InIr2Hf in I4/mmm, (100)-oriented surface, film thickness 6.4 Å | MS-PBEl | theoretical bandgap energy: 0.0 eV
AlCuLu in P31m | HSEsol | density of states within about 0.4 eV of the Fermi energy: 0.399 states/eV per atom
A15 SnMo3, substitutional lead on the tin site, sublattice concentration 1/8 | MACE-MPA-0 (machine-learned potential) | substitution energy: 1.5 eV
CoRu2Sc3, (110)-oriented slab, approx. thickness: 9 Å, orientation: {110} (parent cubic basis), substitution: Ni for outermost Co | DFT (PBEsol) | mean nearest-neighbor separation: 2.625 Å | vertical distance between the top and bottom atoms: 6.662 Å | distance from a substituent to the closest unsubstituted atom of the slab: 2.545 Å
Ir2P3N in P2_1 | HSE06 hybrid DFT | excess enthalpy over a mechanical mixture of P21/c IrN2 and P21/c IrP2: 158.7 meV/atom
Al2AuAgO4 in P-6m2, substitutional cadmium on the aluminum site, sublattice concentration 1/8 | MACE-MPA-0 (machine-learned potential) | substitution energy: 6.5 eV
cubic double perovskite TaAlSr2O6, substitutional vanadium on the aluminum site, sublattice concentration 1/4 | HSE06 hybrid DFT | theoretical electronic gap between occupied and empty levels: 2.209 eV | total magnetization of the cell: 2 μB | largest single-site spin moment (m_max): 1.777 μB
CuMoTiZr in F-43m, substitutional magnesium on the titanium site, sublattice concentration 1/8 | DFT (PBEsol) (remark: doubtful) | substitution energy: 1.0 eV
ordered As2Te1.5S1.5 in Cm | PET-OMat-S+D3(BJ) (machine-learned potential) | formation energy per atom: -0.1 eV atom⁻¹
SnZnCu2Se2Te2 in Fmm2, neutral selenium monovacancy, 32-atom host supercell | DFT (PBEsol) | density of states within about 0.4 eV of the Fermi energy: 0.178 states/eV per atom
ordered CoSn0.5Ge0.5 in P2_1/c | r2SCAN meta-GGA | incompressibility: 144 GPa
Bi2Mg2NaK in P4mm, neutral magnesium antisite on the sodium site, 24-atom supercell, elemental reference states | MS0 (remark: doubtful: it includes the strain energy of another functional's geometry) | energy of formation: 1.2 eV
HfZr2Rh2NiAl3 in Cm, neutral Hf-on-Rh antisite, 27-atom cell, from the pure elements | HSE06 hybrid DFT (remark: doubtful: it includes the strain energy of another functional's geometry) | energy of formation: 4.1 eV
NbO in Pm-3m, substitutional indium on the niobium site, sublattice concentration 1/12 | DFT (PBEsol) | substitution energy: 2.9 eV
MgCd3STe3 in R3m | PET-OMat-S (machine-learned potential) | G_VRH: 13.49 GPa | Hill-averaged Young's modulus: 36.11 GPa | elastic tensor component C11: 58.33 GPa | elastic tensor component C12: 27.84 GPa | elastic tensor component C13: 24.14 GPa | elastic tensor component C33: 66.31 GPa
Pt4Rh in I4/m | SOGGA (remark: doubtful: it includes the strain energy of another functional's geometry) | formation energy per atom: 0.0 eV atom⁻¹
PdK2CsF5 in P4/mbm, neutral cesium antisite on the potassium site, 36-atom host supercell | HSE06 hybrid DFT | theoretical max. energy gap near EF: 4.692 eV | theoretical electronic gap between occupied and empty levels: 4.692 eV
RuMn5Nb6 in Immm | r2SCAN meta-GGA (remark: without LO-TO splitting) | ω_max(Γ): 272 cm-1
ReWSSe3 in Pmn2_1, two-dimensional crystal, 2 monolayers | HSE06+D3(BJ) (remark: doubtful: the cells may differ in a second way, such as a distortion that only some of them made, so their differences needn't come from the stated change) | work function φ: 4.3 eV
Ni2Co3Rh in P3m1, (11-20)-oriented surface, film thickness 6.3 Å | DFT (PBEsol) | mean nearest-neighbor separation: 2.387 Å | extent of the slab's atomic coordinates along the surface normal: 5.221 Å | minimum atomic pair distance r_min: 2.333 Å
HgNaCsTe2 in I-4m2, (100)-oriented surface, film thickness 7.1 Å | HISS+SOC | ionization energy: 4.5 eV
A15 Mo3Al in Pm-3n, Fe substituting for Mo, 16.7% Fe | HSE06 hybrid DFT | density of states within about 0.4 eV of the Fermi energy: 0.428 states/eV per atom
Nb2SnBaO8 in P-1, neutral niobium monovacancy, 36-atom supercell, elemental reference states | DFT (PBEsol) | energy of formation: 12.2 eV
SnHg2GeAs3P in P1 | MACE-MPA-0+D3(BJ) (machine-learned potential) | formation energy per atom: 0.1 eV atom⁻¹